Computed values

formula; system; method; remark; total IR intensity of their stretching modes after the reaction step (electric field normal to the surface) [km/mol]
(101) surface of low cristobalite (SiO2) carrying 2.4 Me3SiO and 2.4 OH groups per nm²; those unreacted O-H bonds that were held in place (2 per cell) around the step O-H* + HfCl4 → O-HfCl3* + HCl, computational cell 1.6 nm² in area; finite-field PBEsol; "not checked against measurements; one of several forms of this termination; the product may have lower forms; each bond is taken as a local mode"; 11